Simulation summary

The reaction Cu* + Cl* + Htfac(g) → Cu(tfac)* + HCl(g) (tfac = trifluoroacetylacetonate) at a top Cu atom (originally bonded to 4 Cl) on CuCl$_2$(001) (simulation cell with a 1.67 nm² cross-section parallel to the surface) was studied in RPBE//r²SCAN+rVV10 (remark: not checked against measurements; a lower magnetic state may exist; its electronic state is in doubt), where its reaction energy of the ligand's uptake equals 1.27 eV.
B on Ga's site next to Be on Ga's site in wurtzite GaN in P63mc (charge 0, spin 1/2, about Cs symmetry, nucleus: N with 1 B at 1.60 Å and 2 Ga at 2.01 Å, with the most spin) was studied in r²SCAN on HSE06 geometries, where its quadrupole coupling eQVzz/h of ¹⁴N equals 3.70 MHz and its net spin on the atom (in its Voronoi cell) equals 0.780 electrons.
Within r²SCAN, V segregant at the Al-terminated Rh(111)/α-Al$_2$O$_3$(0001) coincidence interface (area per solute 0.75 nm², supercell with 3:1 surface cells, rotation angle 30°, in-plane strains in Al$_2$O$_3$ of -2.2% and -2.2%) (remark: not checked against measurements; an idealized interface, with no sites tried inside the Al2O3; the cell's two interfaces act on each other across the thin layer; the host has moments that may be an artifact) is found to have a segregation energy from a substitutional site in bulk Rh (negative if bound) (most stable site) of -0.36 eV.
The reaction Ge-Ge + NH3 → Ge-NH2 + H-Ge of one molecule with one Ge-Ge bond in GeSe with an amorphous structure (for a typical Ge–Ge bond of 2.64 Å, with 2 Se and 1 Ge neighbors on the attacked atom and 2 Se and 2 Ge on the leaving atom, whose other bonds make angles of 109°, 111° and 131° with this bond) was studied in r²SCAN+rVV10 (remark: this method missed its lab check on reaction energies; a learned potential made the glass; other bonds change too; includes a lasting rearrangement of the glass), where its free energy of reaction (each gas at 1 bar, 25 °C) equals 2.38 eV, its free energy of reaction (each gas at 1 bar, 400 °C) equals 3.02 eV and its free energy of reaction (each gas at 1 bar, 900 °C) equals 3.81 eV.
The reaction Si-O + H2S → Si-SH + H-O of one molecule with one Si-O bond in phosphosilicate glass (P/Si molar ratio 0.125, simulated as Si$_{32}$P$_4$O$_{74}$) (one bond selected for low E$_{product}$, r = 1.63 Å, θ(Si–O–Si) = 137°, nearest neighbors of attacked Si: 4 O, of leaving O: 2 Si) was studied in PBE0-D3(BJ) on r²SCAN+rVV10 geometries (remark: not checked against measurements; the glass is a bond-switching model), where its energy of the molecule beside the bond before it reacts (relative to the free gas and the empty glass) equals -0.48 eV.
An O atom (neighbours Ga at 1.83 Å (which has 4 O), In at 2.12 Å (4 O), In at 2.13 Å (4 O); 2.69 Å from the defect) at an O vacancy (charge 0; the missing O was bonded to 3 In; nearest metals In at 1.4 Å, In at 2.1 Å, In at 2.2 Å, Ga at 3.1 Å and Zn at 3.3 Å) in amorphous oxide with a metal composition of In:Ga:Zn = 2:3:1 was studied in LAK ΔSCF on r²SCAN geometries (remark: not checked against measurements; a learned potential made the glass), where its core-level O 1s binding-energy shift (relative to its element's mean in the defect-free film) equals -0.13 eV.
Within DD-r²SCAN, Sc on Si's site next to interstitial C in 4H-SiC in P63mc (on the quasi-cubic site of Si, net spin 0 μB at charge +3 and 1 μB at charge +2) (remark: the same atoms are lower as another defect; one charge is never the lowest (negative U); an unsure charge correction) is found to have a transition level above valence band (+3/+2) of 0.35 eV and a transition level below conduction band (+3/+2) of 3.15 eV.
A Si atom (bonded to 4 O at 1.59 to 1.71 Å; 2.1 Å from the defect's centre; 1.6 Å into the amorphous SiO2 from the interface) at an O vacancy (charge +2; 0.3 Å into the amorphous ZrO2 from the interface) in a stack of amorphous SiO$_2$ with an amorphous ZrO$_2$ overlayer was studied in HSE06 ΔSCF (remark: atoms' shifts narrowly missed their lab check; one small model of the interface; includes a wider rearrangement of the stack; atoms move off their sites; the frozen core made Si's shifts 12% too large in test molecules), where its core-level Si 2p binding-energy shift (relative to the same atom without the defect) equals 1.84 eV.
A B$_{\mathrm{Al}}$-V$_{\mathrm{N}}$ pair in wurtzite AlN (charge +2, spin 1/2, about Cs symmetry, nucleus: Al with 3 N at 1.84 to 1.85 Å, with the most spin, mean of 2 alike) was studied in PBEsol on HSE06 geometries, where its quadrupole coupling eQVzz/h of ²⁷Al equals 20.4 MHz and its net spin on the atom (in its Voronoi cell) equals 0.241 electrons.
Within r²SCAN+rVV10, a wurtzite-phase Al$_{0.75}$Y$_{0.25}$N (0001) layer between two grounded Zr (0001) contacts (8 cation planes thick, ordered alloy with zigzag chains of the minority cation, hcp Zr strained to the film, single domain, planes numbered from the interface P points away from) (remark: not checked against measurements; an interface reacted) is found to have an out-of-plane polar cation-anion offset in cation plane 7 of 0.61 Å and an out-of-plane polar cation-anion offset in cation plane 8 of 0.60 Å.
the reaction CH2CH* → C2H2* + H* on Al/Ru-terminated RuAl(110) was studied in RPBE//rev-vdW-DF2 (remark: not checked against measurements), where its reaction energy (each species adsorbed separately) equals -0.62 eV.
monoclinic (P21/c) HfO2 with Mg on 6.25% of the cation sites and Nb on 12.5% of the cation sites (stress-free, one quasi-random Hf26Nb4Mg2O64 cell) was studied in r²SCAN+rVV10, where its effective coordination number of Nb equals 6.2, its mean bond length of Nb equals 2.027 Å, its effective coordination number of Hf equals 6.7, its mean bond length of Hf equals 2.121 Å, its effective coordination number of Mg equals 6.4 and its mean bond length of Mg equals 2.150 Å.
A B$_{\mathrm{Si}}$-Si$_{\mathrm{Hf}}$ pair in zircon-type HfSiO$_4$ (charge -1, Cs symmetry, local vibrational mode: the 3rd highest of 3, in a phonon gap) was studied in r²SCAN (remark: its lab check passed, but had no case like this), where its harmonic wavenumber equals 796 cm-1, its harmonic wavenumber (96-site cell, one k-point) equals 794 cm-1 and its harmonic wavenumber (¹⁰B in place of ¹¹B at the defect's B) equals 807 cm-1.
N on O's site next to Zr on Al's site in α-Al2O3 in R-3c (charge -1, spin 1/2, about C1 symmetry, nucleus: O with 3 Al at 1.79 to 1.99 Å and 1 Zr at 2.09 Å, 2.09 Å from the atom with the most spin) was studied in r²SCAN on HSE06 geometries, where its quadrupole coupling eQVzz/h of ¹⁷O equals -2.47 MHz and its net spin on the atom (in its Voronoi cell) equals 0.065 electrons.
the dissociation of adsorbed MoBr$_4$ into adsorbed MoBr$_3$ and Br on O-precovered Mo(110) (10.7 O atoms per nm²) (1.12 nm² of surface per periodic cell) was studied in harmonic transition-state theory on RPBE//rev-vdW-DF2 (remark: a bond is so stretched that an adsorbate may be little more than its pieces; the layer rearranges into a higher form than its reference, and a lower one may exist; it may split as it lands; the layer has a lower arrangement that the search missed; may be too fast, as any rise to the separated fragments isn't counted), where its log10 of the forward rate constant in s⁻¹ (200 °C) equals 12.2, its log10 of the forward rate constant in s⁻¹ (300 °C) equals 12.3 and its log10 of the forward rate constant in s⁻¹ (400 °C) equals 12.3.
An O atom (bonded to 2 Si at 1.61 to 1.64 Å with an angle of 134°; 3.1 Å from the defect's centre; 0.3 Å into the amorphous SiO2 from the interface) at a Si dangling bond (backed by three O) with added OH (charge 0; 2.6 Å into the amorphous SiO2 from the interface) in a stack of SiO$_2$ on (001) silicon was studied in HSE (remark: one small model of the interface), where its intrinsic-atomic-orbital (IAO) charge of O (ground state) equals -0.92 e.
(Sr, Hf) co-substituted perovskite CaTiO$_3$ (1 Sr on Ca sites and 1 Hf on Ti sites per 8 formula units) (one SQS supercell, lattice and ions fully relaxed) was studied in DFT-LDA (remark: not checked against measurements; the perovskite cell's tilts and polarity may come from its cation order), where its energy relative to 0.875 perovskite CaTiO3 + 0.125 perovskite SrHfO3 equals 60.5 meV per formula unit.
An Al atom (bonded to 3 O at 1.75 to 1.77 Å and 1 H at 1.75 Å; bonded to the added H; 0.5 Å into the amorphous Al2O3 from the interface) at an O vacancy with added H (charge +1; 0.9 Å into the amorphous Al2O3 from the interface) in a stack of non-crystalline Al$_2$O$_3$ on the ($\bar{2}$01) plane of beta-phase Ga$_2$O$_3$ was studied in HSE06 ΔSCF (remark: atoms' shifts narrowly missed their lab check; one small model of the interface; the glass has partly ordered; the frozen core made Al's shifts 12% off in test molecules), where its core-level Al 2p binding-energy shift (relative to the same atom without the defect) equals 0.70 eV.
A N$_{\mathrm{O}}$-P$_{\mathrm{Ge}}$ pair in alpha-quartz GeO$_2$ in P3$_1$21 (charge 0, C1 symmetry, local vibrational mode: the 7th highest of 7, in a phonon gap) was studied in r²SCAN (remark: its lab check passed, but had no case like this), where its isotope shift of the harmonic wavenumber (¹⁵N in place of ¹⁴N at the defect's N) equals -0.9 cm-1.
Si on Se's site in free-standing monolayer GaSe was studied in dielectric-dependent range-separated hybrid r²SCAN (remark: such values missed their lab check), where its transition level above valence band (-1/-2) equals 3.43 eV, its transition level below conduction band (-1/-2) equals 0.31 eV and its transition level relative to the vacuum level (-1/-2) equals -3.36 eV.
Within TASK, an O vacancy with added F near the interface of SiO2 on the polar faces of GaN (1.4 Å into the amorphous SiO2 from interface 2, the N face, (000-1), of GaN against SiO2) (remark: one site in one model; a metastable level in HSE06; its depth differs with its charge; the same calculation in HSE06 missed its lab check) is found to have a transition level above valence band of GaN (0/-1) of 2.03 eV.
Within GGA-PBEsol, the band of the C-C stretch of CH bonded to two C and Ru (the lower in wavenumber of 2 such; one mode per cell) at the reacting site after the step O-H* + RuCpEt(CO)2 → O-Ru(C5H5)(CO)2* + C2H6 on Q³ α-cristobalite SiO$_2$(101) surface (4.9 SiOH nm⁻²) (cell covering 1.6 square nanometres) (remark: such values missed their lab check in r2SCAN+rVV10; the product may have lower forms) is found to have a harmonic wavenumber of 1115 cm-1.
the pre-reactive complex for the protonolysis reaction TaCl$_5$ + CH$_3$CH$_2$OH → Ta(CH$_3$CH$_2$O)Cl$_4$ + HCl in the gas phase (singlet spin state) was studied in ωB97M-V//ωB97X-D3(BJ) (remark: not checked against measurements), where its enthalpy at 298 K relative to the separated reactants equals -94.4 kJ/mol.
Within r²SCAN with semicore states, a Zn atom (bonded to 4 O at 1.90 to 2.12 Å) in amorphous oxide with a metal composition of In:Ga:Zn = 1:3:6 (quenched, defect-free, sample ID 7) (remark: such values missed their lab check; a learned potential made the glass; the sign means little, as η is near 1) is found to have a quadrupole coupling C_Q of ⁶⁷Zn of -24.2 MHz.
Within PBE0-D3(BJ)/SMD//B3LYP-D4, the aqueous cleavage of the Ge-Ge bond of Ge(OH)2-Ge on an edge of a ten-atom cage cut from germanium and capped with H, as on a (100) face (a cluster model of germanium) by OH⁻ (extra explicit waters: 3, etchant: 1 M, mechanism: associative) (remark: this method missed its lab check; the change with temperature is unreliable; ωB97M-V's barriers for Ge and SiGe are far above those from measured etch rates) is found to have a log10 of the Eyring rate per bond in s⁻¹ (80 °C, 1 mol/L of etchant) of 0.2.
One H2 molecule in amorphous Y2O3 (at one cell's lowest site, centred 2.44 Å from the nearest atom of the undisturbed glass, closest contact H to O 2.10 Å) was studied in r²SCAN on r²SCAN+rVV10 geometries (remark: not checked against measurements; a learned potential made the glass; for the intact gas, which may also react with the glass), where its solution energy (from the free gas, negative if bound) equals 0.06 eV.
A Ga atom (bonded to 4 O; to 5 O without the defect; 2.42 Å from the defect) at an O vacancy (charge +2; the missing O was bonded to 4 Ga; nearest metals Ga at 2.1 Å, Ga at 2.3 Å, Ga at 2.4 Å, Ga at 2.7 Å and Ga at 3.1 Å) in amorphous indium-gallium oxide (1:5 In:Ga) was studied in r²SCAN (remark: not checked against measurements; a learned potential made the glass; includes a lasting rearrangement of the glass; without the cell's charged background, about 0.2 eV higher per unit of positive charge; with the core hole its sign may differ), where its initial-state Ga 1s binding-energy shift (relative to its element's mean in the defect-free film) equals -0.02 eV and its initial-state Ga 1s binding-energy shift (relative to the same atom without the defect) equals 0.04 eV.
Within r²SCAN with HSE06 band edges + a hydrogenic model with r²SCAN's band mass, K on Pb's site in tetragonal PbTiO3 in P4mm (remark: the host's gap is unsure; this method missed its lab check) is found to have a transition level above valence band (0/-1) of 0.01 eV and a transition level below conduction band (0/-1) of 3.05 eV.
S diffusion along the coincidence interface of Cu(111) with two sheets of graphene (supercell with 12:13 surface unit cells, rotation angle 16.1°, in-plane strains in graphene of -1.5% and -1.5%) was studied in rev-vdW-DF2 (remark: the same calculation in r2SCAN missed its lab check; an idealized interface), where its energy of the substitutional S above the most stable state of S there equals 0.00 eV, its energy of the pair of substitutional S and a vacancy on Cu sites above the most stable state of S there equals 0.48 eV and its energy of the S interstitial or interstitialcy above the most stable state of S there equals 0.62 eV.
2L MoSSe (SMoSe–SeMoS, AbA BcB stacking) (vertical pressure P$_z$ = 4 GPa, site labels in bottom-up order, uppercase anions) was studied in optB86b-vdW (remark: not checked against measurements), where its valence band maximum relative to the vacuum above equals -5.868 eV and its conduction band minimum relative to the vacuum above equals -4.778 eV.
Within PBEsol ΔSCF on r²SCAN geometries, a C$_{\mathrm{O}}$-Ga$_{\mathrm{Hf}}$ pair in ordered Hf$_{0.5}$Zr$_{0.5}$O$_2$ in Pc (polar orthorhombic phase, Hf and Zr in alternate (001) planes, charge +1, on the O site with 2 Hf at 2.12 to 2.24 Å and 2 Zr at 2.15 to 2.26 Å, atom: Zr with 6 O at 2.03 to 2.27 Å and 1 C at 2.36 Å, 2.3 Å from the defect) (remark: such values missed their lab check, which had only other elements) is found to have a core-level Zr 3d binding-energy shift (relative to the perfect crystal) of -0.54 eV.
Within PBEsol on HSE06 geometries, a Ti$_{\mathrm{Mg}}$-V$_{\mathrm{Mg}}$ pair in MgO in Fm$\bar{3}$m (charge -1, spin 1/2, about Cs symmetry, nucleus: O with 1 Ti at 2.00 Å and 4 Mg at 2.00 to 2.11 Å, 2.0 Å from the atom with the most spin) is found to have an isotropic ¹⁷O hyperfine coupling a of 3.23 MHz, an axial ¹⁷O hyperfine coupling b (A∥ = a + 2b) of -4.03 MHz, a quadrupole coupling eQVzz/h of ¹⁷O of 1.14 MHz and a net spin on the atom (in its Voronoi cell) of 0.023 electrons.